Computed values

1. SiO₂ (amorphous, F coverage 4.1 nm⁻²), etch step (*O)3SiF + H2O(g) → (*O)2SiF(OH) + *OH (H2O breaking the Si-O back bond), at the Si that starts bonded to F at 1.56, O at 1.61, O at 1.62 and O at 1.64 Å, whose 1.62 Å bond breaks, 1.45 nm² cell: r2SCAN+rVV10 (remark: one patch of a glass that a learned potential made; one site of one small amorphous model; the surface is metastable, as it has a lower form) change in the cell's outward dipole (at the transition state, from the surface before the step) 0.40 e Å, change in the cell's outward dipole (with the products adsorbed, from the surface before the step) 0.08 e Å
2. Si₀.₅Ge₀.₅(100)(2×1) with two H per dimer (one on each atom), etch step (*Ge)2(*SiH)Ge• + SF4(g) → (*Ge)2(*SiH)GeF + SF3(g) (the dangling bond taking F from SF4), 1.22 nm² cell: r2SCAN+rVV10 (remark: a structure isn't fully relaxed; one random arrangement of the alloy) change in the cell's outward dipole (after the step, with any gaseous product gone, from the surface before the step) -0.21 e Å